Q: What does revTPSS give for Al3Ga3Pt2Pd2La2 (P-3m1)?
A: The calculated band gap is 0.00 eV.